DFT results

- rock-salt LaP in Fm-3m, cubic, temperature: 300: DFT (PBEsol) Seebeck coefficient at zero doping and T = 300 K supported by both carrier scattering models -29 μV/K